[GGA-PBE] Ba₂RuSnO₆ (P4/mmm, #123), -1% [100] uniaxial strain: computed energy gap = 0.00 eV
[HSE06] ZrHfO₄ (C2/m, #12): computed lowest direct band-gap energy E_dir = 6.051 eV
[r²SCAN] Pb₃Si₅ (Pmm2, #25), +1% isotropic strain within the (001) plane: volume per atom = 27.1 A^3/atom
[RPBE] TaNb₆P₇ (P6̄m2, #187) (remark: doubtful: it includes the strain energy of another functional's geometry): E_form = -0.97 eV per atom
[GGA-PBE] chromium(II) fluoride (P2₁/c, #14), under uniaxial strain of +2.25% in the [100] direction, other dimensions fixed (remark: doubtful): hole effective mass m_h* harmonically averaged over directions = 6.447 m0
[GGA-PBE] WVSe2Te2 (P-6m2): net magnetization = 0.13 Bohr magnetons per atom
[PBE0] CuAlHfTiO₆ (R3, #146): computed lowest direct band-gap energy E_dir = 3.149 eV
[r²SCAN] Ti₄TaW₃C₄ (Cm, #8): E_form = -0.50 eV per atom
[PET-MAD-S 1.6 (machine-learned potential)] PdTe2 (P-3m1), at 8 GPa (remark: without LO-TO splitting): top zone-centre optical mode = 197 cm^-1
[GGA-PBEsol] K₂BiSbO₆ (R3, #146): volume per atom = 16.5 A^3/atom
[LDA] VTaSi₂ (Pmmm, #47), at 10 GPa: near-Fermi-level density of states (DOS, window half-width ≈ 0.2 eV) = 0.584 states/eV per atom
[GGA-PBEsol] Ga₆P₄SbAs (Pm, #6), -1.2% isotropic strain within the (001) plane: hole effective mass m_h* harmonically averaged over directions = 0.166 m0, strain energy = 3.662 meV/atom, average in-plane normal stress (+ tensile, − compressive) = -2.154 GPa
[GGA-PBEsol] RuCo₃Si₈ (R3̄m, #166): E_form = -0.52 eV per atom
[GGA-PBE] InGaAl2O6 (Cm), -0.5% uniaxial strain along [100]: volume per atom = 11.6 A^3/atom
[GGA-PBE] YScInN3 (P3m1), +1.5% shear strain between [11-20] and [1-100]: lowest zone-centre optic mode frequency (negative when imaginary) = 96.66 cm^-1, ε_∞ (isotropic average) = 9.357, zero-frequency electronic refractive index (directional average) = 3.059
[SevenNet-l3i5 (machine-learned potential)] VTa2Si6 (Fmmm): volume per atom = 14.1 A^3/atom
[HSE06@PBE] Mg₃ZnO₄ (Pm3̄m, #221), +1.6% (001) biaxial strain, out-of-plane dimension fixed: computed lowest direct band-gap energy E_dir = 4.563 eV
[MACE-MPA-0 (machine-learned potential)] Ni6BPb2 (P-62m): bulk elastic modulus = 99 GPa
[GGA-PBE] YNbSe₄ (P4̄m2, #115) (remark: doubtful: it includes the strain energy of another functional's geometry): E_form = -0.96 eV per atom
[GGA-PBE] indium(I) iodide (Cmcm, #63): E_form = -0.58 eV per atom [experimental value: formation enthalpy -116.3 kJ/mol (298 K)]
[HSE06@PBE] aluminum chloride, two-dimensional crystal, -2% in-plane biaxial strain: ionisation energy = 8.75 eV
[HSE06@PBE] β-potassium carbonate (C2/c, #15), +1% [010] uniaxial strain: computed energy gap = 5.88 eV
[AM05] tin diselenide, two-dimensional crystal: EA = 5.26 eV
[LDA] Co2PBi (P-6m2), on the lattice of Co2PSb: near-Fermi-level density of states (DOS, window half-width ≈ 0.2 eV) = 0.680 states/eV per atom, mean carrier speed at the Fermi energy = 4.370 10⁵ m/s
[PET-OMat-S (machine-learned potential)] LaIr₃ (R3̄m, #166), at 16 GPa: volume per atom = 17.5 A^3/atom
[GFN1-xTB (tight binding)] GeSi₄C₅ (R3m, #160), at 2.5 GPa: computed energy gap = 0.00 eV
[WC] MnGeS2 (C2/m), -0.5% biaxial strain in the (001) plane: net magnetization = 0.00 Bohr magnetons per atom
[r²SCAN] Cs2YAgF6 (Fm-3m), +4.5% biaxial strain in the (110) plane, other dimensions held (remark: doubtful): hole effective mass m_h* harmonically averaged over directions = 2.681 m0
[AM05] Ta2Mo2Ge3Si5 (Amm2): near-Fermi-level density of states (DOS, window half-width ≈ 0.4 eV) = 0.277 states/eV per atom
[HSE06] InAlS₃ (Cm, #8): computed lowest direct band-gap energy E_dir = 2.799 eV
[GGA-PBEsol] YSc₂AlN₄ (C2, #5): configurational energy (Pmm2 ordering taken as zero) = -36.88 meV/atom
[GGA-PBE] LiHg (Pm3̄m, #221), cell parameters taken from LiMg: near-Fermi-level density of states (DOS, window half-width ≈ 0.2 eV) = 0.334 states/eV per atom, mean carrier speed at the Fermi energy = 11.11 10⁵ m/s